Simulation summary

## second transition state in the aqueous cleavage of the Sn-O bond of Sn(OH)3-OSn(OH)3 (a cluster model of SnO2) by NH2OH (by its O), 3 further explicit waters, etchant at 1 mol/L, a path on which the metal first binds the new group; at this point: Sn-O breaks
ωB97M-V/SMD//B3LYP-D4 results
Wiberg bond order (WBO) of the tin–oxygen bond to the leaving group: 0.03
IAO charge on the central Sn atom: 1.96 e
IAO charge on the leaving O: -0.89 e

## first transition state in the aqueous cleavage of the Sn-O bond of Sn(OH)3-OIn(OH)2(H2O) (a cluster model of an oxide of In, Ga, Zn or Sn, such as IGZO or ITO) by F⁻, 3 further explicit waters, etchant at 1 mol/L, a path on which the metal first binds the new group; at this point: Sn-F forms
ωB97M-V/SMD//B3LYP-D4 results
Wiberg bond order (WBO) of the tin–oxygen bond to the leaving group: 0.47
WBI of the forming Sn–F bond: 0.05

## second intermediate in the aqueous cleavage of the Sn-O bond of SnF3-OSi(OH)3 (a cluster model of a silicate of Sn) by H3PO4, 3 further explicit waters, etchant at 1 mol/L, a path on which the metal first binds the new group; at this point: with the bond whole and a new group other than water on the metal
ωB97M-V/SMD//B3LYP-D4 results
Wiberg bond order (WBO) of the tin–oxygen bond to the leaving group: 0.34
IAO charge on the central Sn atom: 2.11 e
IAO charge on the leaving O: -0.87 e

## the second transition state in the aqueous cleavage of the Sn-O bond of Sn(OH)2F-OSn(OH)3 (a cluster model of SnO2) by HF2⁻, 3 further explicit waters, etchant at 1 mol/L, a path on which the metal first binds the new group; at this point: Sn-F forms and H transfer
ωB97M-V/SMD//B3LYP-D4 results
Wiberg bond order (WBO) of the tin–oxygen bond to the leaving group: 0.43
IAO charge on the central Sn atom: 2.05 e
IAO charge on the leaving O: -0.86 e

## the third transition state in the aqueous cleavage of the Sn-O bond of Sn(OH)-OSnOH (a cluster model of SnO) by H2O2 (keeping its O-O bond), 3 further explicit waters, etchant at 1 mol/L, a path on which the metal first binds the new group; at this point: Sn-O breaks and H transfer
ωB97M-V/SMD//B3LYP-D4 results
Wiberg bond order (WBO) of the tin–oxygen bond to the leaving group: 0.08
IAO charge on the central Sn atom: 1.14 e
IAO charge on the leaving O: -0.89 e